DFT results

The reaction Si2H6(g) → SiH3* + SiH3* (dissociative adsorption; SiH3 goes to the Ga atom and SiH3 to the As atom) at two bonded surface atoms (bare Ga and bare As) on clean GaAs(111)A-2×2 (1.66 nm² cell) was studied in r2SCAN+rVV10, where its Bader charge of the reacting Ga atom at the transition state equals 0.78 e and its Bader charge of the reacting As atom at the transition state equals -0.84 e.
The reaction Cl* + H* → HCl(g) (recombinative desorption) at two top atoms that face each other across a trough (Ga-Cl and P-H) on otherwise adsorbate-free GaP(110) (A_cell = 1.25 nm²) was studied in r2SCAN+rVV10 (remark: the saddle may be that of another motion; charges from the smooth valence density), where its Bader charge on the reacting Ga atom in the transition state equals 0.86 e, its Bader charge on the reacting P atom in the transition state equals -0.78 e, its Bader charge on the reacting H atom in the transition state equals 0.33 e and its Bader charge on the reacting Cl atom in the transition state equals -0.29 e.